| Formula | Symmetry | System | Method | Remark | Result |
|---|---|---|---|---|---|
| hydrogen-free a-SiOC containing 9 at.% carbon (Si42C10O64 cell) | - | reaction Si-O + H2 → Si-H + H-O of one molecule with one Si-O bond, at one 1.68 Å bond picked for a low product, with the attacked Si bonded to 3 O and 1 C, and the leaving O to 2 Si at an angle of 125° to the bond, in the product | r2SCAN+rVV10 | the glass is a bond-switching model | distance from the attacked Si to the leaving O 3.46 Å; distance from the attacked Si to the molecule's attacking H 1.46 Å; distance from the molecule's attacking H to the transferred H 1.97 Å; distance from the leaving O to the transferred H 0.96 Å |
| free-standing monolayer 1H-MoS2 at 4% biaxial tension with two S vacancies, one in each face and as close as possible, plus one adsorbed Ir atom | - | at the transition state for passing through | r2SCAN+rVV10 | - | distance from the sheet's mid-plane 0.00 Å; Bader charge of Ir -0.74 e; Hirshfeld moment of Ir 0.09 μB; net spin moment 1 μB; shortest Ir-Mo distance 2.32 Å; deformation energy of the sheet 1.73 eV |
| a-InGaZnO4 (low density, 5.53 g/cc) | - | O atom (neighbours Ga at 1.82 Å (which has 4 O), Zn at 1.94 Å (4 O), In at 2.07 Å (4 O); 3.28 Å from the defect) at an O vacancy (charge +1; the missing O was bonded to 2 In and 1 Ga; nearest metals Ga at 1.9 Å, In at 1.9 Å, In at 2.5 Å, Zn at 3.2 Å and In at 3.5 Å) | HSE06 on r2SCAN geometries | not checked against measurements; a learned potential made the glass; this form is never the stable one in HSE06 | isotropic ¹⁷O hyperfine coupling -31.6 MHz; principal ¹⁷O hyperfine value (smallest in size) -22.7 MHz; principal ¹⁷O hyperfine value (middle in size) -22.8 MHz; principal ¹⁷O hyperfine value (largest in size) -49.3 MHz |
| the gas-phase ion-pair formation e⁻ + AsO(OH) → As(OH)⁺ + O⁻ + e⁻ | - | - | ωB97M-V//ωB97X-D3(BJ) | not checked against measurements | thermochemical threshold energy at 0 K 12.42 eV |
| solid Mo(C5H4tBu)2Cl2 | - | molecular crystal, space group P21 | rev-vdW-DF2 | this method missed its lab check on differences between like compounds; probably too high, as the crystal has no thermal expansion or disorder | sublimation entropy at 298 K and 1 bar 229 J/(mol K) |
| 4H-SiC | - | platinum-on-silicon substitution, in its lowest form at each charge | DD-r2SCAN | not checked against measurements | relaxation volume (charge +1, Fermi level at the valence band top) 6.1 Å³; relaxation volume (charge +1, Fermi level at the conduction band bottom) 6.6 Å³; slope of the formation energy with tensile biaxial strain in the (001) plane (charge +1, Fermi level at the valence band top) -130 meV/%; slope of the formation energy with tensile strain under uniaxial stress along [100] (charge +1, Fermi level at the valence band top) -52 meV/% |
| zinc-blende GaAs | F-43m | O on As's site next to a vacancy of Ga, charge -2, atom: As with 3 Ga at 2.41 to 2.42 Å, 2.2 Å from the defect | HSE06 ΔSCF on r2SCAN geometries | such values missed their lab check; one k-point can split like atoms by about 0.3 eV | core-level As 3d binding-energy shift (relative to the perfect crystal) -1.19 eV |
| amorphous In-Ga-Zn oxide (In:Ga:Zn = 3:1:1) | - | O atom (bonded to 3 In; 3.82 Å from the defect) at an O vacancy holding one H (charge +1; as H on metal; the missing O was bonded to 2 In and 1 Zn; nearest metals In at 1.8 Å, Zn at 1.9 Å, In at 2.1 Å, In at 3.3 Å and Zn at 3.4 Å) | r2SCAN | not checked against measurements; a learned potential made the glass; includes a lasting rearrangement of the glass; without the cell's charged background, about 0.2 eV higher per unit of positive charge; with the core hole its sign may differ | initial-state O 1s binding-energy shift (relative to its element's mean in the defect-free film) -0.36 eV; initial-state O 1s binding-energy shift (relative to the same atom without the defect) 0.17 eV |
| thermal ALD of CoSi2 on Si-terminated CoSi2(111) from CoCl2, then SiHCl3, then H2 | - | doses: 10 Pa for 2 s then 100 Pa for 10 s then 100 Pa for 10 s, with 5 s purges | a mean-field microkinetic model on rev-vdW-DF2 (worse than guessing on published processes) | this model missed its lab check; growth from the precursor alone may be false; some by-products' volatility is assumed; saturation is unsure, as dense layers rebuild the surface; self-limited growth, off the film's composition; growth may be false, as a reactant would probably just condense | net Co growth per cycle (100 °C) 1.1 atoms/nm²; net Si growth per cycle (100 °C) 0.00 atoms/nm²; net Co growth per cycle (200 °C) 2.0 atoms/nm²; net Si growth per cycle (200 °C) 1.1 atoms/nm² |
| C14 HfAl2 | - | - | rev-vdW-DF2 | - | formation energy -0.44 eV per atom |
| Al(Me-amd)(CH3)2* → Al(Me-amd)(CH3)* + CH3* on the Al/Co-terminated CoAl(110) surface | - | Me-amd: N,N'-dimethylacetamidinate | harmonic transition-state theory on optB88-vdW//rev-vdW-DF2 | the same calculation in rev-vdW-DF2 missed its lab check on barriers | log10 of the backward rate constant in s⁻¹ (300 °C, per site at unit coverages) 8.0; log10 of the reaction probability per collision from the gas (300 °C) 0.0 |
| reaction Ti(N(CH3)2)Cl* → TiCl* + N(CH3)2* on Si-terminated C54-TiSi2(111) | - | - | harmonic transition-state theory on RPBE//rev-vdW-DF2 | - | log10 of the forward rate constant in s⁻¹ (200 °C) 12.3; log10 of the forward rate constant in s⁻¹ (300 °C) 12.5; log10 of the forward rate constant in s⁻¹ (400 °C) 12.6; log10 of the backward rate constant in s⁻¹ (300 °C, per site at unit coverages) 13.1 |
| Al3Ti | I4/mmm | interstitial Ti, D022 structure | RPBE + dilute-defect thermodynamics | not checked against measurements; a host atom left its site as it relaxed; may not be converged with the cell's size | effective formation energy at low temperature (stoichiometric crystal) 3.87 eV |
| isolated neutral Mo–Ag atom pair | - | lowest electronic state found, classical scattering by the repulsive part of the potential, Ag striking Mo at rest, by laboratory energy | scalar-relativistic r2SCAN | not checked against measurements | nuclear stopping cross section (at 212 eV) 515 eV Å²; nuclear stopping cross section (at 637 eV) 990 eV Å²; nuclear stopping cross section (at 2124 eV) 1920 eV Å²; nuclear stopping cross section (at 6373 eV) 3120 eV Å² |
| WSi2 | I4/mmm, No. 139 | C11b structure, under a constant hydrostatic pressure of 8 GPa, in tension along [100], other stresses relaxed, stress and strain counted from the hydrostatic state | r2SCAN | past the first instability in r2SCAN | transverse strain (perpendicular to the load and to [010], at 15% tensile strain) -1.7 %; transverse strain (perpendicular to the load and to [010], at 16.2% tensile strain) -1.7 %; transverse strain (perpendicular to the load and to [010], at 17.5% tensile strain) -1.7 % |
| bare (110) face of tungsten | - | reaction Mo(CO)6 → Mo(CO)5* + CO* at a full inhibitor layer of ethanethiol (bound by EtSH → C2H5S* + ½ H2; 6.1 per nm²), less one molecule per cell,, 1.48 nm² cell | optB88-vdW//r2SCAN+rVV10 | not checked against measurements; other bonds change too; the inhibitors move aside, over an unknown barrier | reaction energy (from the separated reactants to the adsorbed products) -1.50 eV |
| gaseous CH2CN | - | name: cyanomethyl radical | binary-encounter-Bethe (BEB) theory on Hartree-Fock orbitals with an ωB97M-V threshold | not checked against measurements | total electron-impact ionization cross section at 100 eV 5.33 Å²; total electron-impact ionization cross section at 200 eV 4.36 Å²; total electron-impact ionization cross section at 500 eV 2.61 Å²; total electron-impact ionization cross section at 1000 eV 1.60 Å² |
| the gas-phase ion-pair formation e⁻ + Htriaz → (CH3)2CHNNNH⁻ + iPr⁺ + e⁻ | - | parent molecule: 1,3-diisopropyltriazene | B2GP-PLYP-D3(BJ)//ωB97X-D3(BJ) | not checked against measurements | thermochemical threshold energy at 0 K 8.66 eV |
| reactant complex of the gas-phase reaction Zr(N(CH3)2)4 + SiH(NH2)3 → ZrH(N(CH3)2)3 + Si(NH2)3(N(CH3)2) | - | singlet; second reactant: a molecular model of a hydride on nitride; surface modeled: silicon nitride | PW6B95-D3(BJ)//ωB97X-D3(BJ) | not checked against measurements | enthalpy at 298 K relative to the separated reactants -53.4 kJ/mol |
| Si-substituted Pca2₁ HfO2, 6.25% of cation sites | - | clamped to the polar phase's (001) plane at 0% biaxial strain, in its own lowest orientation, one quasi-random Hf30Si2O64 cell | HSE06 on r2SCAN+rVV10 geometries | not checked against measurements | energy relative to the polar Pca21 film 0.0 meV per formula unit |
| *NH3 → *NH2 + *H over Ir(111) | - | - | RPBE//rev-vdW-DF2 | not checked against measurements | reaction energy (each species adsorbed separately) 0.44 eV |
| Si replacing Al at the coincidence interface of Al3Sc(111) with O-terminated α-quartz SiO2(0001) | - | one solute atom per 0.87 nm², matched at 3:4 surface cells, rotated by 30°, SiO2 strained by 1.7% and 1.7% | RPBE | not checked against measurements; an idealized interface, with no sites tried inside the SiO2; the partner has distorted; a lower structure may exist | segregation energy from a substitutional site in bulk Al3Sc (negative if bound) (most stable site) -0.61 eV |
| amorphous SiO2 with 4.1 OH per nm² | - | F atom (in F3W; bonded to W; accepting an H bond from O; one of 3 alike) of the adsorbed product of the step O-H* + (O)2WF4* → (O)3WF3* + HF (earlier: WF6 binds at O-H and loses F as HF, then the grafted group loses F as HF to another O-H), coverage 0.69 per nm² | HSE06 ΔSCF on r2SCAN+rVV10 geometries | its lab check passed, but had no case like this; one small patch, and a learned potential made the glass; the surface is metastable, as it has a lower form; the product may have lower forms | core-level F 1s binding energy (from the vacuum level of the adsorbate-free surface, calibrated to one measured line) 691.64 eV |
| Si–O bond cleavage in Si(OSiH3)F2-OSiH3 (a cluster model of SiO2) by H2SO4 in aqueous solution | - | 3 further explicit waters, etchant at 1 mol/L, its parts already together, associative path | ωB97M-V/SMD//B3LYP-D4 | this method missed its lab check | electronic energy of the product complex relative to the separated reactants -12.9 kJ/mol |